Calculated properties

Formula; Space group; Case; Method; Remark; Specific surface energy [J/m2]
Y16CrMo15O48; P-1; (211) surface; r²SCAN+U; -; 1.71
tetragonal Cu2MgSnTe4(213) surface; I-4, No. 82; -; r2SCAN meta-GGA; may be polar; 0.41
hexagonal Zr2Co3Ga(10-12) surface; P63/mmc, No. 194; -; r2SCAN meta-GGA; -; 1.99
rhombohedral In2BiTe(01-12) surface; R-3m, No. 166; -; r2SCAN meta-GGA; -; 0.42
hexagonal SrPd6Ga4(30-31) surface; P-6m2, No. 187; -; r2SCAN meta-GGA; -; 1.26
monoclinic Mg2CdSe3(010) surface; Cc, No. 9; -; r²SCAN+rVV10; -; 0.56
monoclinic Y4Pt3Ga(100) surface; Pm, No. 6; -; r2SCAN meta-GGA; -; 1.25
hexagonal LaMgPd(10-10) surface; P-62m, No. 189; -; r2SCAN meta-GGA; -; 0.97
orthorhombic KPd5Sb3(041) surface; Cmcm, No. 63; -; r2SCAN meta-GGA; -; 0.79
triclinic Cu2ZnSnTe3Se(20-1) surface; P1, No. 1; -; r²SCAN+rVV10; -; 0.53
MnP-type platinum silicide(101) surface; -; -; r²SCAN+rVV10; -; 1.70
orthorhombic Ca3Pd2Bi3(170) surface; Cmcm, No. 63; -; r²SCAN+rVV10; -; 0.73